compound	symmetry	method	remark	calculated band gap E<sub>g</sub> [eV]
Br<sub>2</sub>ClZr	#40	HSE06+D3(BJ)	doubtful	1.1